Calculated properties

Task: estimate the PBEsol result for AsPd₃ (space group I-4) ((001)-plane biaxial strain: +2%).
Answer: density of states within about 0.4 eV of the Fermi energy 0.433 states/eV per atom, strain energy per atom 4.925 meV atom⁻¹ and average in-plane normal stress (+ tensile, − compressive) 2.646 GPa

Task: estimate the PET-OMat-S (machine-learned potential) result for Hf₃MoN₂ (space group Amm2) (+3.6% [001] uniaxial strain).
Answer: volume 14.8 Å³ per atom

Task: estimate the PBEsol result for AlB₃N₂P₂ (space group P3m1).
Answer: compression modulus 193 GPa

Task: estimate the CHGNet 0.3.0 (machine-learned potential) result for Ge₂NiPd (space group P2₁/m) ((010)-plane biaxial strain: +1.5%).
Answer: volume 15.3 Å³ per atom

Task: estimate the PBEsol result for a two-dimensional crystal of GaInSe₂.
Answer: CBM effective mass 0.15 m_e

Task: estimate the PBE0@PBE result for CdS₂Sn (space group R3m) (+1.5% [1-100] uniaxial strain).
Answer: theoretical bandgap 1.02 eV

Task: estimate the vdW-DF-C09 result for NbO₁₀Sb₂Ta (space group Pm) ((001)-plane biaxial strain: -2.4%).
Answer: CBM effective mass 0.55 m_e

Task: estimate the PBE+D3(BJ) result for Al₂GaNP₂ (space group P3m1).
Answer: theoretical bandgap 0.00 eV

Q: What does LDA give for GeO₆Si₂ (space group C222) ((001)-plane biaxial strain: +2%)?
A: The CBM effective mass is 0.54 m_e.

As measured, PdTe2 (P-3m1) has a formation enthalpy of -75.75 kJ/mol (298.15 K, solution calorimetry).
Q: What does LDA give for PdTe₂ (space group Pa-3) (remark: doubtful: it includes the strain energy of another functional's geometry)?
A: The ΔEf is -0.28 eV per atom.

Task: estimate the PET-MAD-S 1.6 (machine-learned potential) result for N₂ScTi (space group Pmmn) (+1% [010] uniaxial strain).
Answer: strain energy per atom 1.328 meV atom⁻¹ and longitudinal stress in uniaxial tension (+) or compression (−) 4.221 GPa

As measured, AsGa (F-43m) has a band gap of 1.42 eV (cubic, direct).
Task: estimate the GW (G0W0@PBEsol) result for zinc-blende AsGa.
Answer: theoretical minimum direct band gap 1.294 eV